DFT results

r²SCAN gives HfMoO$_4$ (P2$_1$) a calculated density of 8.609 g/cm^3, a mean NN distance of 2.048 angstrom, a unit-cell edge length a of 5.028 angstrom, a cell length b of 5.041 angstrom, a lattice parameter c of 5.257 angstrom and a conventional-cell β of 101.5 degrees. r²SCAN predicts that CoPt$_2$NiAl$_4$ (Pm) has a calculated density of 9.690 g/cm^3, a mean NN distance of 2.447 angstrom, a unit-cell edge length a of 5.147 angstrom, a cell length b of 3.934 angstrom, a lattice parameter c of 5.507 angstrom and a conventional-cell β of 108.9 degrees. r²SCAN predicts that NaAg$_3$H$_4$ (Pmmm) has a calculated density of 6.627 g/cm^3, a unit-cell edge length a of 2.987 angstrom, a cell length b of 4.841 angstrom and an avg. NN distance at the Ag site (6 neighbors) of 2.208 angstrom. PBEsol predicts that RuVO$_4$ (P2$_1$/c) has a calculated density of 6.580 g/cm^3, a mean NN distance of 1.929 angstrom, a unit-cell edge length a of 4.786 angstrom, a cell length b of 4.768 angstrom, a lattice parameter c of 4.778 angstrom and a conventional-cell β of 90.47 degrees. PBE predicts that YInN2 (R-3m) has a calculated density of 6.942 g/cm^3, a mean NN distance of 2.403 angstrom, a unit-cell edge length a of 3.445 angstrom, a lattice parameter c of 16.18 angstrom and an avg. NN distance at the Y site (6 neighbors) of 2.403 angstrom. Experimentally, CoFe (Pm-3m) has a density of 8.23 g/cm³ (wairauite, calculated from X-ray cell) and a = 2.86 Å (wairauite). PBEsol gives CoFe (Pm$\bar{3}$m) a calculated density of 8.709 g/cm^3, a mean NN distance of 2.422 angstrom, a unit-cell edge length a of 2.797 angstrom and an avg. NN distance at the Co site (12 neighbors) of 2.547 angstrom. PBEsol predicts that Ba$_2$TiSnO$_6$ (Fm$\bar{3}$m) (under 8 GPa pressure) has a calculated density of 6.973 g/cm^3, a mean NN distance of 2.135 angstrom and an avg. NN distance at the Ba site (12 neighbors) of 2.828 angstrom. PBEsol gives HfSnO4 (P-4m2) a calculated density of 8.916 g/cm^3, a mean NN distance of 2.038 angstrom, a unit-cell edge length a of 3.560 angstrom, a lattice parameter c of 5.307 angstrom and an avg. NN distance at the Sn site (4 neighbors) of 2.046 angstrom. PBEsol predicts that AuBe5-type LuCu$_5$ (-2% biaxial strain parallel to (001)) has a calculated density of 10.17 g/cm^3, a mean NN distance of 2.509 angstrom, a min. Cu–1NN distance of 2.358 angstrom, a distance from Cu to its farthest first-shell neighbor of 2.968 angstrom and an ε$_⊥$ (normal to the (001) plane) of 2.353 %. PBE gives Pb$_2$NbTiO$_6$ (P4mm) (remark: doubtful) a calculated density of 8.255 g/cm^3 and a mean NN distance of 2.147 angstrom. PBEsol predicts that Sr$_3$ZrSn$_2$O$_9$ (Pmm2) has a calculated density of 5.977 g/cm^3, a mean NN distance of 2.184 angstrom, a unit-cell edge length a of 4.088 angstrom, a cell length b of 12.20 angstrom, a lattice parameter c of 4.096 angstrom and an average Sr-site bond length (first coordination sphere) of 2.848 angstrom. PBEsol predicts that cesium strontium trifluoride (R$\bar{3}$c) has a calculated density of 4.397 g/cm^3, a unit-cell edge length a of 6.699 angstrom and an avg. NN distance at the Sr site (6 neighbors) of 2.383 angstrom. Measurements on unstrained SiRu (β, B2, Pm-3m) find a density of 8.5 g/cm³. PBEsol gives CsCl-type SiRu (+0.8% biaxial strain parallel to (001)) a calculated density of 8.611 g/cm^3, a mean NN distance of 2.529 angstrom, a min. Ru–1NN distance of 2.529 angstrom, a distance from Ru to its farthest first-shell neighbor of 2.529 angstrom and an ε$_⊥$ (normal to the (001) plane) of -0.435 %. r²SCAN gives ordered Mg$_{0.5}$Zn$_{0.5}$O (C2/m) a calculated density of 5.314 g/cm^3, a mean NN distance of 2.107 angstrom, a unit-cell edge length a of 5.196 angstrom, a cell length b of 3.002 angstrom, a lattice parameter c of 5.174 angstrom and a conventional-cell β of 109.6 degrees. PBEsol gives YScAlN$_3$ (Imm2) a calculated density of 4.905 g/cm^3, a mean NN distance of 2.153 angstrom, a unit-cell edge length a of 3.142 angstrom, a cell length b of 4.630 angstrom, a lattice parameter c of 9.442 angstrom and an avg. NN distance at the Al site (6 neighbors) of 2.189 angstrom. PBE predicts that Co$_3$IrSi$_4$ (R3) has a calculated density of 8.589 g/cm^3, a mean NN distance of 2.345 angstrom, a unit-cell edge length a of 6.404 angstrom, a lattice parameter c of 7.862 angstrom and an avg. NN distance at the Ir site (13 neighbors) of 2.622 angstrom. PBEsol predicts that ZrCoNiSi2 (I-4m2) has a calculated density of 6.619 g/cm^3, a mean NN distance of 2.365 angstrom, a unit-cell edge length a of 3.707 angstrom, a lattice parameter c of 9.674 angstrom and an avg. NN distance at the Zr site (16 neighbors) of 2.957 angstrom. PBE+D3(BJ) gives LiTi$_3$S$_6$ (P$\bar{3}$m1) a calculated density of 3.389 g/cm^3, a mean NN distance of 2.422 angstrom, a unit-cell edge length a of 3.365 angstrom, a lattice parameter c of 17.14 angstrom and an avg. NN distance at the Ti site (6 neighbors) of 2.422 angstrom. PBE predicts that SrHfSb6 (Cm) has a calculated density of 7.112 g/cm^3, a mean NN distance of 2.981 angstrom, a unit-cell edge length a of 9.450 angstrom, a cell length b of 8.565 angstrom, a lattice parameter c of 6.010 angstrom and a conventional-cell β of 106.9 degrees. PBE gives NiAg3 (Pnnm) a calculated density of 9.882 g/cm^3, a mean NN distance of 2.742 angstrom, a unit-cell edge length a of 4.841 angstrom, a cell length b of 9.275 angstrom, a lattice parameter c of 2.861 angstrom and an avg. NN distance at the Ni site (12 neighbors) of 2.820 angstrom. PBEsol predicts that In3GaBi4 (P-43m) has a calculated density of 7.138 g/cm^3, a mean NN distance of 2.820 angstrom, a unit-cell edge length a of 6.625 angstrom and an avg. NN distance at the Bi site (4 neighbors) of 2.870 angstrom. Measurements on Rh (cubic, Fm-3m) find a density of 12.4 g/cm³. PBE gives hcp Rh (P63/mmc) a calculated density of 12.12 g/cm^3, a mean NN distance of 2.699 angstrom, a unit-cell edge length a of 2.725 angstrom, a lattice parameter c of 4.386 angstrom and an avg. NN distance at the Rh site (12 neighbors) of 2.712 angstrom. In the lab, HgS (F-43m) shows a density of 7.73 g/cm³ (β (black), powder) and a = 5.853 Å (metacinnabar). r²SCAN gives β-HgS (F-43m) a calculated density of 7.379 g/cm^3, a mean NN distance of 2.571 angstrom, a unit-cell edge length a of 5.939 angstrom and an avg. NN distance at the S site (4 neighbors) of 2.571 angstrom. PBE predicts that NbTiGe$_2$Si$_2$ (F222) has a calculated density of 6.160 g/cm^3, a mean NN distance of 2.595 angstrom, a unit-cell edge length a of 4.941 angstrom, a cell length b of 8.541 angstrom, a lattice parameter c of 8.743 angstrom and an avg. NN distance at the Nb site (10 neighbors) of 2.764 angstrom.